| Compound | Space group | Case | Method | Remark | Result |
|---|---|---|---|---|---|
| VMo₂TaS₈ | Imm2 | neutral S vacancy defect (site 3 of 4), supercell size: 24 atoms | r²SCAN+D3(BJ) | - | DOS within ~0.4 eV of E_F 0.233 states/eV per atom; near-E_F spin polarization -33.64 %; total spin magnetic moment of the cell 3.714 Bohr magnetons; maximum site-projected spin moment 1.236 Bohr magnetons |
| Ti5Ga2Sn | Fmmm | - | r2SCAN meta-GGA | - | DOS within ~0.4 eV of E_F 1.163 states/eV per atom |
| Nb₃Rh | P4/mmm | - | GGA-PBEsol | - | DOS within ~0.4 eV of E_F 0.892 states/eV per atom |
| Fe₂Ir₂O₇ | Fd3̄m | - | GGA-PBEsol | not the ground state | DOS within ~0.4 eV of E_F 0.844 states/eV per atom; near-E_F spin polarization -20.63 %; G_VRH 78.48 GPa; E_VRH 206.9 GPa; single-crystal elastic constant C11 344.1 GPa; single-crystal elastic constant C12 112.8 GPa |
| Sc₂InN | Cmcm | - | r2SCAN meta-GGA | - | DOS within ~0.4 eV of E_F 0.525 states/eV per atom |
| V₂RhGa | I4/mmm | In replacing Ga, 1 of 8 replaced | TASK | - | DOS within ~0.4 eV of E_F 0.624 states/eV per atom |
| Ti₃CrPt₁₂ | P4/mmm | - | r2SCAN meta-GGA | - | DOS within ~0.4 eV of E_F 0.561 states/eV per atom; near-E_F spin polarization 29.38 %; maximum site-projected spin moment 3.520 Bohr magnetons |
| La₂Au₄GaGe₃ | C222 | As replacing Ge (4-fold site), 1 of 9 replaced | GGA-PBEsol | - | DOS within ~0.4 eV of E_F 0.363 states/eV per atom |
| CrPd₁₄Ga | P4/mmm | neutral Pd vacancy defect (site 2 of 5), supercell size: 32 atoms | HSE06 hybrid DFT | - | DOS within ~0.4 eV of E_F 0.581 states/eV per atom; near-E_F spin polarization 44.66 %; maximum site-projected spin moment 3.681 Bohr magnetons |
| TiPd₉Al₂ | P4/mmm | Li replacing Pd (site 3 of 4), 1 of 36 replaced | GGA-PBEsol | - | DOS within ~0.4 eV of E_F 0.560 states/eV per atom |
| Hf₆Al₂N | Fm3̄m | neutral C in an interstitial position, supercell size: 36 atoms | GGA-PBEsol | - | DOS within ~0.4 eV of E_F 0.690 states/eV per atom |
| BaMg₂Au₂ | I4/mmm | neutral Au self-interstitial, supercell size: 25 atoms | HSE06 hybrid DFT | - | DOS within ~0.4 eV of E_F 0.434 states/eV per atom |
| Ta3Nb5Si6 | Amm2 | - | r2SCAN meta-GGA | - | DOS within ~0.4 eV of E_F 0.507 states/eV per atom; enthalpy of mixing ΔH_mix from the I4/mmm end members Nb₄Si₃ and Ta₄Si₃ 1.027 meV atom⁻¹ |
| Sr₂AgGeSi₂ | Fmmm | Al replacing Si, 1 of 8 replaced | HSE06 hybrid DFT | - | DOS within ~0.4 eV of E_F 0.191 states/eV per atom |
| Ir2ZnGa | Cmmm | - | HSE06 hybrid DFT | - | DOS within ~0.4 eV of E_F 0.182 states/eV per atom |
| AuAsTe | P21/c | - | GGA-PBEsol | - | DOS within ~0.4 eV of E_F 0.291 states/eV per atom; G_VRH 19.04 GPa; E_VRH 50.90 GPa; polycrystalline Poisson's ratio ν (Hill average) 0.337; polycrystalline longitudinal elastic wave velocity v_l 2.995 km s⁻¹; polycrystalline shear wave velocity 1.486 km s⁻¹ |